Within DFT (r2SCAN), the recoil ejection of HfCl from the surface of monoclinic HfO₂(1̄11), bare before 3.1 nm⁻² of HCl was added (HfCl launched as a whole along the outward normal, its Hf having 5 bonds to surface O and lying 2.47 Å below the outermost atom, 1.31 nm² surface cell, T = 0 K) (remark: not checked against measurements) is found to have a frozen-atom removal energy (to take neutral HfCl far away with every atom frozen) of 20.14 eV.